First-principles data

| compound | space group | case | theory | remark | result |
|---|---|---|---|---|---|
| GaN (gallium mononitride) | - | Li atom occupying a Ga lattice site complexed with a Si atom occupying a Ga lattice site, in its lowest form at each charge | DD-r2SCAN | not checked against measurements | P_min (q = -1, EF at VBM), lowest principal value of the elastic dipole tensor Pij (P > 0 for expansion) -6.9 eV; P2 (principal elastic dipole components ordered P1 ≤ P2 ≤ P3, positive = expansive), q = -1, EF = E_VBM -6.6 eV; highest elastic dipole principal value for the defect with charge -1, Fermi level at the top of the valence band (expansion positive) -3.6 eV |
| HfZrO4 (hafnium zirconate) | Pc | C atom occupying an O lattice site complexed with a Ti atom occupying a Hf lattice site, an ordered alloy, in its lowest form at each charge | DD-r2SCAN | not checked against measurements | P_min (q = -2, EF at VBM), lowest principal value of the elastic dipole tensor Pij (P > 0 for expansion) 0.1 eV; P2 (principal elastic dipole components ordered P1 ≤ P2 ≤ P3, positive = expansive), q = -2, EF = E_VBM 7.8 eV; highest elastic dipole principal value for the defect with charge -2, Fermi level at the top of the valence band (expansion positive) 11.0 eV |
| GaSb (gallium(III) antimonide) | - | B atom occupying a Ga lattice site complexed with the Ga vacancy, in the lowest form on its migration path | HSE06 | not checked against measurements | P_min (q = -3, EF at VBM), lowest principal value of the elastic dipole tensor Pij (P > 0 for expansion) -15.9 eV; P2 (principal elastic dipole components ordered P1 ≤ P2 ≤ P3, positive = expansive), q = -3, EF = E_VBM -15.7 eV; highest elastic dipole principal value for the defect with charge -3, Fermi level at the top of the valence band (expansion positive) -13.5 eV |
| wurtzite beryllium monoxide | - | interstitial Cr atom, in the lowest form on its migration path | r²SCAN | the supercell may bias an open shell's anisotropy; not checked against measurements | P_min (q = 0), lowest principal value of the elastic dipole tensor Pij (P > 0 for expansion) 24.5 eV; intermediate eigenvalue of the elastic dipole tensor in charge state 0 (positive for lattice expansion) 24.5 eV; P1 in the 0 charge state (elastic dipole principal values ordered P1 ≥ P2 ≥ P3, positive for dilatation of the crystal) 40.0 eV |
| Si (elemental silicon) | - | Zn substitutional complexed with an interstitial Co atom, in its lowest form at each charge | HSE06 | the spin is unsure | P_min (q = 0), lowest principal value of the elastic dipole tensor Pij (P > 0 for expansion) -1.7 eV; intermediate eigenvalue of the elastic dipole tensor in charge state 0 (positive for lattice expansion) 4.6 eV; P1 in the 0 charge state (elastic dipole principal values ordered P1 ≥ P2 ≥ P3, positive for dilatation of the crystal) 7.6 eV |
| α-aluminium oxide | - | La atom occupying an Al lattice site complexed with a La atom occupying an Al lattice site, in its lowest form at each charge | r²SCAN | the supercell may bias an open shell's anisotropy; not checked against measurements | P_min (q = +1, EF at VBM), lowest principal value of the elastic dipole tensor Pij (P > 0 for expansion) 41.8 eV; P2 (principal elastic dipole components ordered P1 ≤ P2 ≤ P3, positive = expansive), q = +1, EF = E_VBM 61.6 eV; highest elastic dipole principal value for the defect with charge +1, Fermi level at the top of the valence band (expansion positive) 66.8 eV |
| InP (indium monophosphide) | - | S atom occupying a P lattice site complexed with an interstitial H atom, in its lowest form at each charge | r²SCAN | - | P_min (q = 0), lowest principal value of the elastic dipole tensor Pij (P > 0 for expansion) 2.1 eV; intermediate eigenvalue of the elastic dipole tensor in charge state 0 (positive for lattice expansion) 2.1 eV; P1 in the 0 charge state (elastic dipole principal values ordered P1 ≥ P2 ≥ P3, positive for dilatation of the crystal) 3.0 eV |
| beta-gallia | - | Be atom occupying a Ga lattice site complexed with a C atom occupying an O lattice site, in its lowest form at each charge | r²SCAN | the pair may not be bound; not checked against measurements | P_min (q = -1, EF at VBM), lowest principal value of the elastic dipole tensor Pij (P > 0 for expansion) -13.4 eV; P2 (principal elastic dipole components ordered P1 ≤ P2 ≤ P3, positive = expansive), q = -1, EF = E_VBM 2.7 eV; highest elastic dipole principal value for the defect with charge -1, Fermi level at the top of the valence band (expansion positive) 4.5 eV |